Crystal  Symmetry  System  Functional  Remark  Maximum zone-center phonon frequency (no LO-TO splitting) [cm^-1]
LiIn  Fd-3m  on the lattice of LiCd  DFT-LDA  without LO-TO splitting  353